First-principles data

According to r²SCAN, the (Va_Zn–Si_Zn) defect complex in zincite (ZnO) (charge 0, C1 symmetry, local vibrational mode: the 3rd highest of 5 found about its light atoms) (remark: further local modes may be missing) has a mode kinetic energy fraction on the defect Si of 0.43, a fraction of the mode's kinetic energy on an O atom 1.67 Å from the defect's Si (larger fraction of 2 such atoms) of 0.28, a KE(O)/KE(mode) for O at 1.67 Å from defect Si (lower ratio of 2 such atoms) of 0.24 and an angle between the c axis and the displacement of the defect Si atom of 45 deg.
At the RPBE on rescaled rev-vdW-DF2 geometries level, interstitial boron just below the niobium (110) surface (energetically most favourable site up to 2.15 Å into the slab, at 1.6 B atoms per square nanometre) (remark: the same calculation in rev-vdW-DF2 missed its lab check on pure metals) shows an energy change on absorbing one boron atom from BH3 gas, leaving 3/2 H2 in the gas phase (negative if energy is released) of -0.98 eV and an energy relative to adsorbed B of -0.25 eV.
According to rev-vdW-DF2, one Pd atom filling a single Si vacancy in the uppermost plane of the Co/Si-terminated CoSi (100) facet has a h_Pd above the clean-surface top atomic plane of 0.30 Å, a displacement Δr of Pd from its nominal lattice site of 0.35 Å, a distance from the palladium atom to its nearest cobalt neighbor of 2.50 Å, a distance from the palladium atom to its nearest silicon neighbor of 2.62 Å, a net charge on palladium (Bader partitioning) of -0.31 e and a largest atomic displacement in the host lattice of 0.14 Å.
According to ωB97M-V//r2SCAN+rVV10, B2H6 adsorbed at a hydroxylated β-Ga2O3(010) surface with 5.8 singly coordinated and 5.8 bridging OH per nm² (associative (non-dissociative) adsorption at 0.73 nm⁻²) (remark: not checked against measurements) has an Ead (negative values indicate attraction to the surface) of -0.44 eV.